Calculations on the (100) facet of IrCuZnGa (I-4m2, No. 119) (t_film = 7.6 Å) with HSE12 (remark: doubtful: it includes the strain energy of another functional's geometry) yield a surface formation energy of 1.53 J m⁻². Calculations on the (11-20) facet of Nb2W3Mo4 (P-3m1, No. 164) (t_film = 8.9 Å) with HSE06 (remark: doubtful: it includes the strain energy of another functional's geometry) yield a surface formation energy of 3.30 J m⁻². Calculations on the (10-10) facet of Sc4AgZn2Al (R-3m, No. 166) (t_film = 6.8 Å) with HSE06 (remark: doubtful: it includes the strain energy of another functional's geometry) yield a surface formation energy of 1.52 J m⁻². Calculations on the (110) surface of CaLaZnIn (F-43m) (5.3 Å film) with PET-OMAD-S (machine-learned potential) yield a surface formation energy of 0.65 J m⁻². Calculations on the (11-20) facet of Co3Al (P-6m2, No. 187) (t_film = 7.7 Å) with EAM (force field) yield a surface formation energy of 1.84 J m⁻². With SG4, we obtain for the (010) facet of W4Mo4Cr (Fmmm, No. 69) (t_film = 4.7 Å) (remark: doubtful: it includes the strain energy of another functional's geometry) a surface formation energy of 3.82 J m⁻². Calculations on the (110) facet of MnFe3Ni (I4mm, No. 107) (t_film = 9.8 Å) with MEAM (force field) yield a surface formation energy of 2.02 J m⁻². Calculations on the (110) facet of CrNi5Zn4 (P4/mmm, No. 123) (t_film = 3.6 Å) with HSEsol (remark: doubtful: it includes the strain energy of another functional's geometry) yield a surface formation energy of 2.02 J m⁻². Calculations on the (110) surface of half-Heusler VRuSb (F-43m) (6.3 Å film) with HISS (remark: doubtful: it includes the strain energy of another functional's geometry) yield a surface formation energy of 1.98 J m⁻². With GGA-PBEsol, we obtain for the (100) facet of ZrInAl2 (I-4m2, No. 119) (t_film = 6.0 Å) a surface formation energy of 1.71 J m⁻². Calculations on the (110) surface of Ba2Pt3 (Cmce) (7.3 Å film) with GGA-PBEsol yield a surface formation energy of 1.04 J m⁻². With r2SCAN+rVV10, we obtain for the (110) facet of Pd4NiIn5 (P4/mmm, No. 123) (t_film = 9.0 Å) a surface formation energy of 1.15 J m⁻². With PET-OMAD-S (machine-learned potential), we obtain for the (010) facet of SrInSn4 (Immm, No. 71) (t_film = 10.5 Å) a surface formation energy of 0.67 J m⁻². Calculations on the (101) facet of HfTa2Ge2 (P4/mbm, No. 127) (t_film = 12.5 Å) with r2SCAN+SOC (remark: doubtful: it includes the strain energy of another functional's geometry) yield a surface formation energy of 2.38 J m⁻². With PET-OMAD-S (machine-learned potential), we obtain for the (10-10) facet of Ru4Pt (P63/mmc, No. 194) (t_film = 9.4 Å) a surface formation energy of 2.82 J m⁻². Calculations on the (11-20) surface of SrTiSn3 (P63/mmc) (3.5 Å film) with r2SCAN+SOC (remark: doubtful: it includes the strain energy of another functional's geometry) yield a surface formation energy of 1.10 J m⁻². Calculations on the (100) surface of Bi2Se2Te (Immm) (10.6 Å film) with GGA-PBEsol yield a surface formation energy of 0.46 J m⁻². Calculations on the (100) surface of YIr2P2 (P4/nmm) (8.2 Å film) with PET-MAD-S 1.6 (machine-learned potential) yield a surface formation energy of 1.26 J m⁻². Calculations on the (100) surface of Zr2Rh2Au (P4/mbm) (3.7 Å film) with GGA-PBEsol yield a surface formation energy of 1.98 J m⁻². With GGA-PBEsol, we obtain for the (11-20) facet of KRhTe2 (R3m, No. 160) (t_film = 10.2 Å) a surface formation energy of 0.58 J m⁻². Calculations on the (001) facet of Rh8Sn (I4/mmm, No. 139) (t_film = 3.8 Å) with r2SCAN+D3(BJ) yield a surface formation energy of 2.64 J m⁻². Calculations on the (010) facet of Ag2SiTe3 (P21/c, No. 14) (t_film = 3.6 Å) with PET-OMAD-S (machine-learned potential) yield a surface formation energy of 0.30 J m⁻². With GGA-PBEsol, we obtain for the (100) facet of Ag2CuSbTe4 (I-42m, No. 121) (t_film = 9.3 Å) a surface formation energy of 0.42 J m⁻². With r²SCAN, we obtain for the (110) facet of HfPd5In4 (P4/mmm, No. 123) (t_film = 7.0 Å) a surface formation energy of 0.99 J m⁻². Calculations on the (11-20) facet of Mg2HgZn2Se5 (R3m, No. 160) (t_film = 6.2 Å) with HSE06 yield a surface formation energy of 0.37 J m⁻². With GGA-PBEsol, we obtain for the (001) surface of CdZrF6 (Fm-3m) (8.4 Å film) a surface formation energy of 0.25 J m⁻². With MACE-MPA-0 (machine-learned potential), we obtain for the (11-20) facet of CsCaSbBr6 (P312, No. 149) (t_film = 11.0 Å) a surface formation energy of 0.14 J m⁻². With r2SCAN+SOC, we obtain for the (010) facet of ScZrGa4 (Imm2, No. 44) (t_film = 9.8 Å) (remark: doubtful: it includes the strain energy of another functional's geometry) a surface formation energy of 1.61 J m⁻². Calculations on the (110) facet of MoMn2Ga (P4/mmm, No. 123) (t_film = 4.2 Å) with SevenNet-0 (machine-learned potential) yield a surface formation energy of 1.79 J m⁻². With PET-OMat-S (machine-learned potential), we obtain for the (100) facet of Sc2CoAl4Ge2 (I4/mmm, No. 139) (t_film = 6.0 Å) a surface formation energy of 1.31 J m⁻². Calculations on the (110) surface of AuAg8 (I4/mmm) (6.1 Å film) with LDA (remark: doubtful: it includes the strain energy of another functional's geometry) yield a surface formation energy of 1.31 J m⁻². With HSEsol, we obtain for the (10-10) surface of Hf3Pt2NiAl3 (P-62m) (18.3 Å film) (remark: doubtful: it includes the strain energy of another functional's geometry) a surface formation energy of 2.42 J m⁻².